Computed values

formula	system	method	remark	result
ZrO2 in the polar orthorhombic Pca2_1 structure with La replacing 6.25% and Al replacing 6.25% of the cations, charge-balanced by vacancies on 3.12% of the O sites	stress-free boundary conditions, one quasirandom Zr28La2Al2O62 simulation cell, whole-cell polarization switching that swaps polar and spacer layers	DFT-PBEsol	not checked against measurements; the polar phase is strongly distorted; includes an atom's hop to another site	ferroelectric switching barrier 31.2 meV per formula unit; end-point energy difference of the switching path (final minus initial) at fixed dopant arrangement 24.0 meV per formula unit; ferroelectric polarization Ps along c, half of the total reversal 2P_s 42.6 μC/cm²
gas-phase ion-pair formation e⁻ + Fe(allyl)2 → Fe(allyl)⁺ + allyl⁻ + e⁻	-	ωB97M-V//ωB97X-D3(BJ)	not checked against measurements; a ground state's spin is unsure; spin-contaminated	0 K thermochemical threshold energy 9.13 eV